{"compound": "hydroxylated α-cristobalite SiO2(101) (single silanols, 4.9 OH/nm²)", "system": "band of the antisymmetric C-H stretch of CH3 bonded to N (the lower in wavenumber of 2 such; 3 modes per cell) at the reacting site after the step Zn-O-H* + Hf(NMe2)4 → Zn-O-Hf(NMe2)3* + HNMe2 (earlier: ZnMe2 binds at O-H and loses Me as CH4, then H2O replaces the grafted group's Me with OH, releasing CH4), 1.6 nm² supercell", "method": "r2SCAN+rVV10", "remark": "such values missed their lab check in r2SCAN+rVV10; the product may have lower forms", "lowest harmonic frequency in the band [cm-1]": 2975, "position of the band's highest-lying mode in the harmonic approximation [cm-1]": 2986}